Computed values

At the PBE phonon scattering with HSE06-matched bands in an energy-diffusion equation level, 1.4 µm of InP, doped to 1.5e16 cm⁻³ shows an electron drift velocity at the onset of breakdown of 0.551 10⁷ cm/s.